Simulation summary

Hf2Ni4ZnAl (P-3m1)
functional: PET-OMat-S (machine-learned potential)
K0: 154 GPa

RuNi4 (I4/m)
functional: PET-OMat-S (machine-learned potential)
K0: 199 GPa

Be2GeSiAs2P2 (P1)
functional: PBEsol
K0: 86 GPa

Y2IrNi (P2_1/m)
functional: PBEsol
K0: 99 GPa